Computed values

compound & symmetry & case & functional & result \\
\hline
Zr2Ti3Ge4 & P21/c & - & HSE06 & density of states within about 0.4 eV of the Fermi level 0.470 states/eV per atom \\
FrRhF₆ & R3̄ & - & r2SCAN & largest spin moment on one atom 1.126 μB \\
ilmenite-type CuVO3 & R-3 & Rh substituting for Cu, 1 in 8 & PBEsol & net spin moment of the cell 1.998 μB; largest spin moment on one atom 0.343 μB \\
2H-molybdenum diselenide & P6₃/mmc & point defect Y(Mo), site fraction 1/8 & r2SCAN+D3(BJ)-ATM & substitution energy 0.34 eV \\
Na₂AgSbBr₆ & R3 & point defect v(Br)⁰ (site 1 of 2), pure-element reservoirs, 40-atom supercell & SevenNet-l3i5 (machine-learned potential) & defect formation energy 1.53 eV \\
LaYS₂ & R3̄m & point defect v(La)⁰, 28-atom supercell & HSE06 & density of states within about 0.4 eV of the Fermi level 0.342 states/eV per atom \\
CrCoP & Pnma & (001) face, 9.9 Å slab & vdW-DF-C09 & work function 4.21 eV \\
Mg₃GeSi₄N₈ & C2 & point defect Mg(Si)⁰ (site 2 of 3), pure-element reservoirs, 32-atom supercell & r2SCAN & defect formation energy -0.02 eV \\